We ran rev-vdW-DF2 on the reaction NH2* + O* → NH* + OH* on Hf/N-terminated HfN(100) (remark: not checked against measurements) and found that its surface reaction energy ΔE, each adsorbate in its own cell is 0.45 eV. We ran harmonic transition-state theory on optB88-vdW//rev-vdW-DF2 on the reaction Al(CH3)2F* → Al(CH3)2* + F* on Pt(111) (remark: the same calculation in rev-vdW-DF2 missed its lab check on barriers; a bond is so stretched that an adsorbate may be little more than its pieces; the barrier may be far too high, as the path may not begin at the reactant's lowest pose; a reactant or product has no intact minimum) and found that its log10 of the rate constant of the forward reaction in s⁻¹ at 200 °C is -4.1, its log10 of the rate constant of the forward reaction in s⁻¹ at 300 °C is -1.1 and its log10 of the rate constant of the forward reaction in s⁻¹ at 400 °C is 1.0. We ran ωB97X-D3(BJ) on gaseous Hf(C2H5)(CH3O)3 and found that its electric dipole moment is 1.83 D. When an ordered monolayer of the carboxylic acid C9H18O2 (R-COOH → RCOO* + ½ H2, R = octyl) on bare Pd(111) substrate (1-molecule cell, 5.09 molecules/nm²) is calculated with optB88-vdW on rev-vdW-DF2 geometries (remark: not checked against measurements; r2SCAN+rVV10's magnetism here may be an artefact; noisy by about 0.05 eV), the bare-surface work function Φ_0 is 5.59 eV. When one impact of a neutral 25 eV He atom on bare W(100) (incident along the normal, on a line that passes 1.86 Å from W at the top and 1.99 Å from W at the top, slab at 0 K, depths below the host's highest atom, negative above it) is calculated with r2SCAN molecular dynamics (remark: one trajectory, not a mean), the instantaneous slab kinetic energy (t = 0.4 fs) is 0.00 eV, the instantaneous slab kinetic energy (t = 2.3 fs) is 0.00 eV, the instantaneous slab kinetic energy (t = 4.1 fs) is 0.00 eV, the instantaneous slab kinetic energy (t = 6 fs) is 0.00 eV, the instantaneous slab kinetic energy (t = 8 fs) is 0.00 eV and the instantaneous slab kinetic energy (t = 10 fs) is 0.01 eV. When a F–F defect pair (F_O–F_O) in alpha-quartz germanium dioxide (in the q = 0 charge state) is calculated with r2SCAN (remark: such values missed their lab check), the defect-induced change in the 2p binding energy of one germanium atom 0.4 Å from the center of the defect (initial-state model, relative to the perfect crystal) is 0.25 eV, the defect-induced change in the 1s binding energy of one oxygen atom 1.9 Å from the center of the defect (initial-state model, relative to the perfect crystal) is -0.10 eV, the defect-induced change in the 1s binding energy of one oxygen atom 2.1 Å from the center of the defect (initial-state model, relative to the perfect crystal) is 0.01 eV, the defect-induced change in the 2p binding energy of one germanium atom 2.1 Å from the center of the defect (initial-state model, relative to the perfect crystal) is 0.13 eV, the defect-induced change in the 1s binding energy of one oxygen atom 3.3 Å from the center of the defect (initial-state model, relative to the perfect crystal) is -0.05 eV and the defect-induced change in the 1s binding energy of one oxygen atom 3.4 Å from the center of the defect (initial-state model, relative to the perfect crystal) is 0.00 eV. We ran rev-vdW-DF2//r2SCAN+rVV10 on the etch step (*N)SiF3 + HCl(g) → *NH + SiClF3(g) (HCl breaking the last Si-N back bond; once the site has reacted with 2 HF) on a-Si3N4 (NH2 areal density = 4.3 nm⁻², NH areal density = 4.3 nm⁻²) (at the silicon atom originally bound to fluorine at 1.57, 1.58 and 1.59 Å and to nitrogen at 1.68 Å, with the 1.68 Å bond being cleaved, 1.16 nm² slab model) (remark: not checked against measurements; one patch of a glass that a learned potential made; one site of one small amorphous model; the reference surface relaxed to a lower form; the surface is metastable, as it has a lower form) and found that its reaction energy ΔE at the most favourable site found (isolated reactants to isolated products) is -0.31 eV. When an Y–F defect pair (Y_Hf–F_O) in zircon-type hafnium silicate (charge +1, spin 1/2, about Cs symmetry, nucleus: O with 1 Si at 1.61 Å, 1 Y at 2.20 Å and 1 Hf at 2.23 Å, 2.98 Å from the atom with the most spin, mean of 2 alike) is calculated with r2SCAN on HSE06 geometries (remark: the sign means little, as η is near 1), the ¹⁷O quadrupolar coupling constant C_Q is -2.22 MHz. We ran rev-vdW-DF2 on C2H5 on Cp-precovered Ir(111) (1.9 Cp/nm²) (supercell area of 1.61 nm²) (remark: this method missed its lab check on clean surfaces; the layer has a lower arrangement that the search missed; the clean surface's cell may differ in width) and found that its ΔE_ads relative to the clean surface (positive = weaker adsorption) is -0.01 eV. When a Se–Bi defect pair (Se_Si–Bi_Si) in silicon (Si) (charge 0, spin 1/2, about C3v symmetry, nucleus: Si with 4 Si at 2.34 to 2.36 Å, 5.79 Å from the atom with the most spin, mean of 3 alike) is calculated with HSE06 (remark: probably depends on the cell's size; the isotropic part lacks core polarization), the ²⁹Si HFC A_xx (principal value of smallest magnitude) is -18.6 MHz, the median-magnitude eigenvalue of A(²⁹Si) is -18.8 MHz and the ²⁹Si HF tensor principal value A_ii (largest in magnitude) is -20.1 MHz. We ran r2SCAN on HSE06 geometries on Mo in an interstitial position in gallium nitride (GaN) (charge +2, spin 1, about Cs symmetry, nucleus: Ga with 4 N at 1.93 to 1.96 Å, 3.88 Å from the atom with the most spin) (remark: the isotropic part lacks core polarization; in a test radical the isotropic part was over 25% off the all-electron value) and found that its Fermi contact term for ⁶⁹Ga is 36.1 MHz and its b(⁶⁹Ga) (axial hf term, A∥ = a + 2b) is 2.34 MHz. We ran RPBE on Ti_2/RuAl(110) (clean surface) (most stable configuration found, no reaction with the surface) (remark: the same calculation in r2SCAN+rVV10 missed its lab check) and found that its energy released per atom when isolated adatoms aggregate into the cluster (positive if exothermic) is -0.11 eV, its detachment energy of one atom to an isolated adatom is -0.22 eV, its formation energy per atom relative to the bulk metal is -0.44 eV and its per-atom atomization energy of the supported cluster, to free atoms and the bare surface is 5.26 eV. We ran RPBE on a single Nb adatom on bare tetragonal W2N(001), of the β-Mo2N type (unreacted with the surface) (remark: the same calculation in r2SCAN+rVV10 missed its lab check; rests on an intact structure that is metastable against reacting with the surface; the surface is metastable, as it has a lower form) and found that its energy released on adsorbing a free atom from vacuum (positive if exothermic) is 5.04 eV. When the gas-phase reaction GeCl4 + CH3CH(CH3)OH → GeCl3OCH(CH3)2 + HCl is calculated with ωB97X-D3(BJ), the length of the first reactant's germanium–chlorine bond undergoing reaction is 2.11 Å, the Ge–Cl Mayer bond order in the first reactant (reacting bond) is 1.12, the net charge on the Ge atom in reactant 1 by Hirshfeld partitioning is 0.42 e, the reacting H-O bond distance in reactant 2 is 0.96 Å and the Mayer bond order of the second reactant's reacting hydrogen–oxygen bond is 0.98. We ran DD-r2SCAN on F on O's site next to Fe on Ga's site in beta-Ga2O3 in C2/m (in its lowest form at each charge) (remark: the pair may not be bound; the supercell may bias an open shell's anisotropy; not checked against measurements) and found that its lowest diagonal component of the elastic dipole tensor in its principal axes, for charge state +2 and a Fermi level at the valence band edge (positive if it swells the crystal) is -2.4 eV, its middle principal elastic dipole moment at charge +2, Fermi level at VBM (sign convention: positive expands the crystal) is 1.4 eV and its largest elastic dipole eigenvalue at charge +2, Fermi energy at the valence-band maximum (positive if the lattice expands) is 6.6 eV. When a zero-bias junction of w-Ga0.67Sc0.33N(0001) with Si-terminated CoSi2(111) on both sides (8 cation planes, ordered alloy with zigzag chains of the minority cation, fluorite-type CoSi2 strained to the film, abrupt single-domain model) is calculated with PBEsol with a finer k-mesh on r2SCAN+rVV10 geometries (remark: the same calculation in HSE06 missed its lab check), the n-type SBH (polarization away from the interface) is 0.64 eV, the Schottky barrier for electrons Φ_Bn (P toward the contact) is 1.21 eV, the hole barrier Φ_h at the interface with negative bound polarization charge is 2.42 eV and the hole barrier height for polarization directed toward the interface is 1.85 eV.